DFT results

rev-vdW-DF2 predicts that an ordered monolayer of the carboxylic acid C5H10O2 (R-COOH → RCOO* + H*, R = butyl, H* on a surface anion) on bare wurtzite ZnO(10-10) (remark: this kind of calculation missed its lab check) has an energetically most favorable coverage on a per-molecule basis (out of 2.98, 3.98 and 4.47) of 2.98 molecules/nm².